Calculations on the Fe–Al complex (Fe_Ga–Al_Ga) in wurtzite gallium nitride (P63mc) (charge 0, spin 5/2, about C1 symmetry, nucleus: Ga with 4 N at 1.94 to 1.95 Å, 3.2 Å from the atom with the most spin, mean of 2 alike) with DD-PBE0 on HSE06 geometries (remark: the isotropic part lacks core polarization) yield an isotropic ⁶⁹Ga hyperfine coupling a of 7.15 MHz and an axial ⁶⁹Ga hyperfine coupling b (A∥ = a + 2b) of 1.00 MHz.